First-principles data

[HSE06 hybrid DFT] Mn4C2PSe (space group P-6m2) (remark: doubtful; without LO-TO splitting): ω_max(Γ) = 375 cm-1
[WC] InGaAl2N4 (space group C2/m): calculated minimum direct band gap = 2.168 eV